| Crystal | System | Theory | Remark | ¹⁷O C_Q [MHz] | Asymmetry parameter η of the electric field gradient tensor |
|---|---|---|---|---|---|
| amorphous oxide with a metal composition of In:Ga:Zn = 10:1:1 | O atom (bonded to 3 In and 1 Ga; 2.38 Å from the defect) at interstitial H (charge -1; as a hydroxyl; nearest metals In at 2.5 Å, In at 2.6 Å, In at 2.7 Å, In at 2.7 Å and In at 3.0 Å) | r²SCAN | such values missed their lab check; a learned potential made the glass; it may ionize in a larger cell; metals trap two of the electrons, and in HSE06 such forms are almost never as stable as charge +1; includes a lasting rearrangement of the glass | -2.53 | 0.21 |